Crystal & Space group & Case & Functional & Remark & Result \\
\hline
YAG garnet & - & Fe in an interstitial position & HSE06 & a lower state may be missing; this method missed its lab check on levels & emission bandwidth at 300 K for electron capture by a center of charge +3 0.75 eV \\
molybdenite (molybdenum disulfide) & P6_3/mmc & Nb at the Mo position adjacent to H in an interstitial position, 2H polytype, at the measured lattice, charge 0, atom: Nb with 6 S at 2.42 to 2.46 Å, part of the defect & r2SCAN ΔSCF & such values missed their lab check, which had only other elements & Nb 3d BE shift referenced to the niobium-on-molybdenum defect with charge -1 0.50 eV; Nb 3d initial-state CLS vs. Nb_Mo (q = -1) 0.51 eV; final-state contribution to the Nb 3d core-level shift relative to Nb on the Mo site in charge state -1 -0.01 eV \\
zinc-blende GaP & F-43m & Mg on Ga's site next to O on P's site, charge -1, spin 1/2, about Cs symmetry, nucleus: Ga with 3 P at 2.36 to 2.38 Å, with the most spin & PBEsol on HSE06 geometries & - & net unpaired spin inside the atomic Voronoi polyhedron 0.344 electrons \\
bare W(110) facet & - & reaction F* + H* → HF (ligand's removal by adsorbed hydrogen; following HF → F* + H*), 1.13 nm² surface cell & transition-state theory on RPBE//r2SCAN+rVV10 & not checked against measurements & decadic logarithm of the kinetic constant for passing over the barrier, k in s⁻¹, at 100 °C -7.1; decadic logarithm of the kinetic constant for passing over the barrier, k in s⁻¹, at 200 °C -2.8; decadic logarithm of the kinetic constant for passing over the barrier, k in s⁻¹, at 300 °C 0.1; decadic logarithm of the kinetic constant for passing over the barrier, k in s⁻¹, at 400 °C 2.1 \\
c-boron nitride & - & Mg at the B position adjacent to H in an interstitial position, charge -1, spin 1/2, about C3v symmetry, nucleus: N with 4 B at 1.54 to 1.57 Å, 3.17 Å from the atom with the most spin, mean of 3 alike & HSE06 & this charge is never the stable one & ¹⁴N HFC principal value A_ii (lowest in magnitude) 5.45 MHz; ¹⁴N principal hyperfine coupling constant (middle by magnitude) 5.48 MHz; principal ¹⁴N hyperfine coupling constant of largest magnitude 7.07 MHz; core contribution to A_iso(¹⁴N) -0.31 MHz \\
reaction Rh(EtCp)(chd)* + O* → Rh(chd)* + cyclo[C(CH2CH3)CH(O)CHCHCH]* on Rh(100) & - & chd: 1,3-cyclohexadiene & optB88-vdW//rev-vdW-DF2 & the same calculation in rev-vdW-DF2 missed its lab check; the path may rise further; only an estimate, as no saddle converged & E_TS − E_IS, with the reactants adsorbed separately as the initial state 0.50 eV \\
α-cristobalite SiO2(101) with 4.9 single silanols per nm² & - & loss peak (mostly the O-H stretch of hydrogen-bonded OH bonded to Hf and Si) in the infrared difference spectrum (after less before, reacting groups only, field normal to the surface, 20 cm-1 line width) of the step O-HfBr3* + NH3 → O-HfBr2(NH2)* + HBr (earlier: HfBr4 binds at O-H and loses Br as HBr), 1.6 nm² cell & r2SCAN+rVV10 & not checked against measurements; the product may have lower forms & loss of infrared intensity per cell, expressed as that of a single line of equal height 1.3 km/mol \\
bilayer with ZrS2 below and ZrSSe above, AbC BaC stacking, ZrSSe layered S-Zr-Se from the bottom & - & site order bottom to top, uppercase = anion, coherently strained layers & rev-vdW-DF2 & not checked against measurements & E_VBM − E_vac (top side) -5.953 eV; conduction band edge with respect to the vacuum level above the slab -5.504 eV \\
the aqueous cleavage of the Si-Ge bond of SiF3-Ge(SiH3)3 (a cluster model of SiGe) by HF2⁻ & - & 3 further explicit waters, etchant at 1 mol/L, associative path & ωB97M-V/SMD//B3LYP-D4 & this method missed its lab check; the change with temperature is unreliable; the vibrations don't confirm a saddle; ωB97M-V's barriers for Ge and SiGe are far above those from measured etch rates & maximum Gibbs energy rise from the reactants or any minimum to a later transition state at 80 °C 29.6 kJ mol⁻¹; log10 of the per-bond transition state theory rate in s⁻¹ at 80 °C in 1 M etchant 8.5 \\
unsupported ultrathin film of rutile-phase TiO2 (P42/mnm) consisting of 6 cation planes parallel to (110) & - & bare 2×1 supercell of 38 Å² with 1 Ce substituting for Ti, dopants in the surface cation layer & r2SCAN+rVV10 & not checked against measurements & mean doping-induced bond-vector change in cation layer 1 from the dopant-side face 0.39 angstrom; mean doping-induced bond-vector change in cation layer 2 from the dopant-side face 0.15 angstrom; mean doping-induced bond-vector change in cation layer 3 from the dopant-side face 0.04 angstrom; mean doping-induced bond-vector change in cation layer 4 from the dopant-side face 0.02 angstrom; mean doping-induced bond-vector change in cation layer 5 from the dopant-side face 0.01 angstrom; mean doping-induced bond-vector change in cation layer 6 from the dopant-side face 0.01 angstrom \\
non-crystalline In–Ga–Zn oxide with [In]:[Ga]:[Zn] = 5:1:6 & - & O atom (bonded to 2 In and 1 Zn; to 3 In and 1 Zn without the defect; 3.10 Å from the defect) at an O vacancy with one H 2.0 Å away (charge -1; as H on metal; the missing O was bonded to 1 In, 1 Ga and 1 Zn; the metals nearest to the vacant site are Zn at 1.6 Å, Ga at 1.7 Å, In at 2.3 Å, Zn at 3.4 Å and In at 3.4 Å) & r²SCAN & not checked against measurements; a learned potential made the glass; it may ionize in a larger cell; metals trap two of the electrons, and in HSE06 such forms are almost never as stable as charge +1; without the cell's charged background, about 0.2 eV higher per unit of positive charge; with the core hole its sign may differ & initial-state oxygen 1s core-electron binding energy minus its mean value in the film without defects -0.88 eV; defect-induced initial-state shift in the O 1s binding energy of the same atom -0.40 eV \\
hydroxylated α-Al2O3(1-102) surface with 4.1 terminal and 4.1 bridging OH groups per nm² & - & C atom (in C2H6Al; bonded to 3 H and Al) of reacted AlMe3 (split into C2H6Al (on Al and O) and CH3 (on Al)), adsorbed at an areal density of 0.82/nm² & r2SCAN+rVV10 & other products may be lower & d_min(C–H) 1.09 angstrom; longest C-H bond distance 1.10 angstrom; carbon–aluminum bond length 1.95 angstrom; z − z(top heavy atom of the adsorbate-free surface) 2.2 angstrom \\
reaction Co(iPr-amd)2* → Co(CH3CH(CH2)NC(CH3)NCH(CH3)CH3)(iPr-amd)* + H* on Co/Si-terminated CoSi(100) precovered with 3.8 I per nm² & - & 1.56 nm² cell, iPr-amd: N,N'-diisopropylacetamidinate & harmonic transition-state theory on r2SCAN+rVV10//rev-vdW-DF2 & the same calculation in rev-vdW-DF2 missed its lab check on clean surfaces' barriers; the energy of spin polarization is rev-vdW-DF2's; the barrier may be too high, as the path starts above the reactants' lowest state; the search may have missed a lower arrangement of the layer; the slab's lower magnetic state isn't used; may be too fast, as any rise to the separated fragments isn't counted; may be off by tenths of an eV, from the treatment of spin; may be bound too weakly, as this method favours another spin & log10 of the forward rate coefficient in s⁻¹ at 200 °C 6.0; log10 of the forward rate coefficient in s⁻¹ at 300 °C 7.1; log10 of the forward rate coefficient in s⁻¹ at 400 °C 7.8 \\
gaseous BClI2 & - & name: chlorodiiodoborane & G0W0@ωB97X-D3(BJ)//ωB97X-D3(BJ) & - & ionization energy of occupied level 7, counted from the highest, degenerate levels grouped 13.9 eV; ionization energy of occupied level 8, counted from the highest, degenerate levels grouped 14.0 eV; ionization energy of occupied level 9, counted from the highest, degenerate levels grouped 16.8 eV \\
amorphous In-Ga oxide (In:Ga = 1:5) & - & Ga atom (bonded to 4 O at 1.84 to 1.90 Å) (the lower in coupling of 2 such), defect-free, quenched sample 5 & HSE06 on r2SCAN geometries & such values missed their lab check; a learned potential made the glass & nuclear quadrupole coupling constant C_Q of ⁷¹Ga -17.8 MHz \\
breaking of the In-O bond in a cluster model of In2O3, In(OH)2(H2O)-OIn(OH)2(H2O), on reaction with Cl⁻ in the aqueous phase & - & microsolvated by 3 extra waters, 1 mol/L etchant, metal binds the entering ligand first & ωB97M-V/SMD//B3LYP-D4 & this method missed its lab check; the change with temperature is unreliable; the metal has fewer neighbors than in many solids, so may react far more easily than its film; the metal may hold too few waters; ωB97M-V's barriers on metals are below measured ones; forms with a further bridge, which can be much lower, were left out & maximum Gibbs energy rise from the reactants or any minimum to a later transition state at 80 °C 43.7 kJ mol⁻¹; log10 of the per-bond transition state theory rate in s⁻¹ at 80 °C in 1 M etchant 6.4 \\
(OH + H)/GaN(10-10) (one Ga-OH bond per top Ga, one N-H bond per top N) & - & Si atom (in C3H9Si; bonded to 3 C, and to O of the surface) of reacted SiMe3Cl (split into C3H10OSi (with OH from the slab, with no bond to the surface) and Cl (on Ga)), adsorbed at an areal density of 1.01/nm² & HSE06 ΔSCF on r2SCAN+rVV10 geometries & its lab check passed, but had no case like this; other products may be lower & Si 2p3/2 core ionization energy (relative to the vacuum level of the surface with no adsorbate, calibrated using one experimental peak) 105.36 eV \\
clean, distorted cubic TaN(100) surface & - & C atom (bonded to H and 2 C, and to Ta of the surface; C-C 1.39 to 1.52 Å, C-surface Ta 2.47 Å) of intact adsorbed Ru(EtCp)2, adsorbed at an areal density of 0.65/nm² & r2SCAN on r2SCAN+rVV10 geometries & the thin slab distorts; the surface is metastable, as it has a lower form; a lower magnetic state wasn't used; partly dissociated, with a bond stretched by over 18%; a bond of the surface opens & Q_Bader of C (ground state) -0.32 e; Bader atomic charge q(C) in the core-hole final state, hole charge counted -1.26 e; Bader electrons gained by the adsorbate upon core-hole creation (overestimates the charge transfer) 0.75 \\
V_O + N near the interface of a-HfO2 on a-InGa3Zn2O8 & - & z = 5.8 Å into amorphous HfO2, with z = 0 at interface 1 & HSE06 & one site in one model; a metastable level; the defect moves or rebonds away from this site; includes a wider rearrangement of the stack; this method missed its lab check & (+3/+2) charge transition level above the a-InGa3Zn2O8 VBM 2.12 eV; (+1/0) charge transition level above the a-InGa3Zn2O8 VBM 2.50 eV \\
gas-phase oxidative addition Ir(EtCp)(CO) + CH3CH2I → Ir(C2H5)(EtCp)I(CO) & - & - & ωB97X-D3(BJ) & - & atomic charge of Ir in the first reactant from Hirshfeld population analysis 0.02 e; C–I interatomic distance for the bond undergoing reaction in the second reactant 2.13 angstrom; C-I Mayer BO (reacting bond, reactant 2) 1.03; reaction-site C charge in the second reactant from Hirshfeld population analysis -0.08 e \\
amorphous SiOₓ with x = 1.75 (modelled as Si40O70) & - & reaction Si-Si + NH3 → Si-NH2 + H-Si of one molecule with one Si-Si bond, at one 2.37 Å bond picked for a low transition state, with the attacked Si bonded to 2 O and 2 Si, and the leaving Si to 3 O and 1 Si at angles of 103°, 112° and 117° to the bond & r2SCAN+rVV10 & barely checked against measurements; the glass is a bond-switching model; other bonds change too; probably about 0.2 eV too low, to judge by coupled cluster on molecules & transition-state energy relative to the gas-phase molecule and pristine glass 2.08 eV; barrier height from the molecule's lowest-energy configuration adjacent to the bond 2.54 eV \\
atomic O adsorbed on Ru(10-15) precovered with 1.8 acac per nm² & - & 1.69 nm² cell, acac: acetylacetonate & rev-vdW-DF2 & - & minimum adsorbate–surface O–Ru distance 1.89 angstrom \\
HZO (HfZrO4) & Pc & Al at the Zr position adjacent to La at the Hf position, polar orthorhombic phase, Hf and Zr in alternate (001) planes, charge -1, spin 1/2, about C1 symmetry, nucleus: Al with 5 O at 1.84 to 1.99 Å, part of the defect, 1.88 Å from the atom with the most spin & HSE06 & this charge is never the stable one; the isotropic part lacks core polarization & ²⁷Al isotropic hyperfine coupling constant -10.3 MHz; axial part b of the aluminum-27 hyperfine interaction (A∥ = A_iso + 2b) 0.98 MHz \\
reaction Hf(N(CH3)2)2(NH3)* → Hf(HN(CH3)2)(N(CH3)2)(NH2)* on Hf/N-terminated HfN(100) & - & - & harmonic transition-state theory on rev-vdW-DF2 & this method missed its lab check on barriers; further bonds break past the saddle & log10 of the forward rate coefficient in s⁻¹ at 200 °C 3.1; log10 of the forward rate coefficient in s⁻¹ at 300 °C 4.8; log10 of the forward rate coefficient in s⁻¹ at 400 °C 5.9; log10 of the reverse rate constant in s⁻¹ at 300 °C 4.9 \\
wurtzite aluminum nitride & P6_3mc & C at the N position adjacent to Mg at the Al position, charge 0, spin 1, about Cs symmetry, nucleus: N with 4 Al at 1.87 to 1.92 Å, 3.11 Å from the atom with the most spin, mean of 2 alike & r2SCAN on HSE06 geometries & the ground state is unsure; in a test radical the isotropic part was over 25% off the all-electron value & ¹⁴N Fermi contact hyperfine constant 2.68 MHz; nitrogen-14 anisotropic hyperfine parameter (A∥ − a)/2 1.92 MHz \\
bixbyite In2O3 & Ia-3 & Si on In's site next to interstitial O, charge +2, C1 symmetry, atom: the defect's O, with 1 O and 1 Si as neighbours & r²SCAN & - & valence angle ∠(O–O–Si) 118 ° \\
a-GeSe2 & - & over 5 realizations of a 102-atom cell & r2SCAN on r2SCAN+rVV10 geometries & a learned potential made the glass & theoretical median band gap E_g at Γ (band tails included) 1.17 eV \\
reaction Ni(CH3N(CH3)CH2C(CH3)O)(dmap)* → Ni(dmap)* + CH3N(CH3)CH2C(CH3)O* on Al-terminated Ni2Al3(10-11) & - & dmap: 1-dimethylamino-2-propoxide & rev-vdW-DF2 & this method missed its lab check; a bond is so stretched that an adsorbate may be little more than its pieces & activation barrier relative to the adsorbed reactant 0.92 eV \\
2H-WSe2 & P63/mmc & O on Se's site next to O on Se's site, 2H polytype, at the measured lattice, charge 0, D3h symmetry, local vibrational mode: the 3rd highest of 4, shared by the defect's O and O, 2-fold degenerate & PBEsol & - & harmonic vibrational wavenumber 476 1/cm \\
an adlayer of SiH on Si/Ti-terminated Ti5Si3(0001) & - & 1.44 nm² cell & rev-vdW-DF2 & the program warned about an electronic state & WF at 0.7 per nm² 4.62 eV; average Bader charge per adsorbate at a coverage of 0.7 nm⁻² -0.73 e; WF at 4.2 per nm² 4.60 eV; WF at 13.9 per nm² 4.43 eV; average Bader charge per adsorbate at a coverage of 13.9 nm⁻² -0.20 e \\
initial TS of Ga–P bond oxidation in Ga(OH)2(H2O)–PH2 (GaP cluster model) by H2O2 in aqueous solution & - & 3 further explicit waters, etchant at 1 mol/L, multistep oxidation; at this point: Ga-O forms and 2 H transfers & ωB97M-V/SMD//B3LYP-D4 & - & bond order (Wiberg) of the Ga–P linkage to the departing fragment 0.93; intrinsic atomic orbital (IAO) charge on the Ga center 1.06 e; q_IAO(leaving P) -0.23 e; bond order (Wiberg) of the nascent Ga–O bond 0.36 \\
w-Zn0.67Mg0.33O with 2.08% Si and 2.08% compensating vacancies on the cation sublattice & - & 0 GPa, Zn30Mg16SiO48 quasirandom supercell, single configuration & LDA & the same calculation in r2SCAN+rVV10 missed its lab check & electronic dielectric constant in the basal plane 3.96; ion-clamped dielectric constant parallel to c 4.04 \\